amorphous InGaZnO_x (In/Ga/Zn molar ratio 5/1/3), Zn atom (bonded to 4 O; to 5 O without the defect; 3.61 Å from the defect) at interstitial H (charge -1; as H on metal; nearest metals Zn at 1.7 Å, In at 1.9 Å, In at 2.9 Å, Zn at 3.1 Å and In at 3.5 Å); LAK on r²SCAN geometries (remark: such values missed their lab check; a learned potential made the glass; usually not the lowest form at this charge; includes a lasting rearrangement of the glass); ⁶⁷Zn NMR quadrupolar coupling parameter C_Q: 42.3 MHz
gas-phase reaction Al(Me-amd)(CH3)2 → Al(Me-amd)(CH3) + CH3, Me-amd: N,N'-dimethylacetamidinate; ωB97M(2)//PBE0-D3(BJ) (remark: not checked against measurements); reaction enthalpy Δ_rH at T = 298 K: 362.1 kJ mol⁻¹
freestanding GaN thin film with (11-20) orientation and 10 cation layers derived from the wurtzite structure (P63mc), after adsorption of 3 H2O per 29 Å² on each of the two surfaces; one-shot HSE06 on r²SCAN+rVV10 orbitals and geometries (remark: the same calculation in r2SCAN+rVV10 missed its lab check); γ_surf (mean of both faces, relative to the crystal and free H2O at 0 K): -0.98 J/m2; reaction energy per H2O taken up by the bare film (negative if exothermic): -1.702 eV
bixbyite diindium trioxide in Ia-3, Fe(In), S6-symmetric In site, charge +2, 3 unpaired electrons, no free-carrier scattering; HSE06 (partly with r²SCAN force constants) + T-matrix and Boltzmann transport (remark: the same calculation in r2SCAN missed its lab check on dopants that give free carriers; the defect's scattering is probably a little low; leaves out scattering by the defect's spin or reorientation; the change in the bonds probably reaches beyond the atoms calculated); κ_lat(300 K) at a defect concentration of 1×10¹⁷ cm⁻³: 12.8 W m-1 K-1; lattice component of the thermal conductivity at 300 K with 1 × 10¹⁸ defects per cm³: 12.7 W m-1 K-1; k_L (300 K, defect conc. 1e19 cm⁻³): 12.6 W m-1 K-1; κ_latt(300 K) at a defect concentration of 1×10²⁰ cm⁻³: 11.5 W m-1 K-1; lattice thermal conductivity at 300 K for a defect concentration of 1 × 10²¹ cm⁻³: 7.60 W m-1 K-1
interstitial F in a TiN(001)/a-HfO2/TiN(001) stack with an excess of 5.2 O per nm², distance to the outermost electrode plane 2.5 Å, interface 1, sheet density 8.6×10¹³ cm⁻²; PBEsol (remark: one site in one model; includes a wider rearrangement of the stack; not checked against measurements); formation energy with the electron reservoir at the electrode Fermi level and F2 molecules as the atomic reservoir: -2.37 eV
Ni2Al3 in P-3m1, (01-11) facet, outer planes as cut: Ni/Al/Ni/Al at depths of 0.0/0.5/1.1/1.4 Å, axes: 4.0 × 4.0 × 4.9 Å; r²SCAN+rVV10//rev-vdW-DF2 (remark: not checked against measurements); electron work function: 4.57 eV
gas-phase HCl activation by Pt(CH3)2(CO)2 through oxidative addition to yield PtH(CH3)2Cl(CO)2; PBE0-D3(BJ)//ωB97X-D3(BJ) (remark: the same calculation in ωB97M-V missed its lab check on transition metals' reaction enthalpies; the path may end in a higher isomer of the product); enthalpy change of the reaction at 298 K: 24.1 kJ mol⁻¹
the reaction CH3NH2* → CH3* + NH2* on Si-terminated HfSi(210) (axes b < c < a); harmonic transition-state theory on RPBE//rev-vdW-DF2; log10 k_f(200 °C) in s⁻¹: -11.0; log10 k_f(300 °C) in s⁻¹: -6.9; log10 k_f(400 °C) in s⁻¹: -3.9; 300 °C reverse rate constant per site at unit coverages, log10(k/s⁻¹): -2.7; base-10 logarithm of the reactive sticking coefficient at 300 °C: -16.0
BO adsorbed on Si-terminated PtSi(011) (axes b < a < c); optB88-vdW//rev-vdW-DF2 (remark: the same calculation in rev-vdW-DF2 missed its lab check); E_form (ref. BH3(g), H2O(g), H2(g)): -1.73 eV
clean a-InGaZnO4, etch step HF(g) → F (on 1 In and 1 Zn) + H (on 1 O) (HF splitting its H-F bond, starting over In and O), cell area 1.16 nm²; rev-vdW-DF2//r²SCAN+rVV10 (remark: not checked against measurements; one patch of a glass that a learned potential made); pre-reaction adsorption energy, negative for a bound state: -0.70 eV; reaction energy ΔE_r from the isolated reactants to the product: -1.40 eV
HCl on P-dimer-terminated InP(100)-(2×2) with an H coverage of one per dimer, molecular adsorption, coverage 0.72 nm⁻²; HSE06-D3//r²SCAN+rVV10 (remark: not checked against measurements); adsorption energy (negative if bound): -0.44 eV
gas-phase dissociative ionization e⁻ + ZrCp(NH2) → Zr(NH2) + Cp⁺ + 2 e⁻; ωB97M-V//ωB97X-D3(BJ) (remark: not checked against measurements; a ground state's spin is unsure); thermochemical reaction threshold ΔE(0 K): 12.76 eV